## VFe4Zn3C (space group P4/mmm)
DFT (PBE) results
crystallographic density Dx: 7.53 g/cm³
energy relative to the most stable decomposition products: 130 meV/atom
E_coh: 4.03 eV per atom
total density of states (TDOS) at EF: 0.88 per eV per atom

## trigonal intermetallic Ta3ReRu2 (space group #164)
DFT (PBE) results
bulk modulus B: 261 GPa